VSb4O12 [P1]; r2SCAN+U; effective mass of holes at 15° to the bc-plane normal: 8.9 m_e; hole effective mass at 15° from the b axis: 12 m_e; valence-band hole effective mass at an angle of 5° to the reciprocal axis c*: 23 m_e